low-density a-InGaZnO<sub>4</sub> model with ρ = 5.53 g·cm⁻³, O atom (bonded to 1 In and 2 Ga; 3.45 Å from the defect) at interstitial H (charge -1; as a hydroxyl; nearest metals Zn at 2.4 Å, Zn at 2.5 Å, Zn at 2.6 Å, In at 3.3 Å and Ga at 3.4 Å)
functional: LAK on r²SCAN geometries
remark: such values missed their lab check; a learned potential made the glass; it may ionize in a larger cell; metals trap two of the electrons, and in HSE06 such forms are almost never as stable as charge +1; includes a lasting rearrangement of the glass; the sign means little, as η is near 1
quadrupole coupling C_Q of ¹⁷O: 4.15 MHz